Computed values

Formula, System, Method, Remark, Result
Ruddlesden-Popper-type Sr3Ti2O7 with tin substituting for 2 of the titanium atoms in 2 formula units, "lowest arrangement found, stress-free, space group P21/m, the ideal Ruddlesden-Popper cell's axes a ≤ b", DFT (LDA), the same calculation in PBEsol on the r2SCAN+rVV10 structure missed its lab check, "clamped-ion permittivity ε∞,a 4.59; high-frequency dielectric constant along b 4.59; optical dielectric constant along the c axis 4.54"
OH-terminated amorphous HfO2 (6.7 OH nm⁻²), "reaction O-[C3H9Si]* + Hf(MeCp)2Me2 → O-Hf(MeCp)2Me* + [C3H9Si]Me (Hf(MeCp)2Me2 = dimethylbis(methylcyclopentadienyl)hafnium) at a full inhibitor layer of (dimethylamino)trimethylsilane (bound by SiMe3(NMe2) + H* → SiC3H9* + C2H7N; 2.5 per nm²), 1.19 nm² cell, gas at 10 Pa", transition-state theory on optB88-vdW//r²SCAN+rVV10, "not checked against measurements; from a constrained structure, not a true saddle; one patch of a glass that a learned potential made; the final products' energy is unknown; with estimated vibrations", "common logarithm of the net per-site reaction rate in s⁻¹ at 150 °C, competition from other reactions ignored -36.7; common logarithm of the net per-site reaction rate in s⁻¹ at 250 °C, competition from other reactions ignored -30.3; common logarithm of the net per-site reaction rate in s⁻¹ at 350 °C, competition from other reactions ignored -25.9"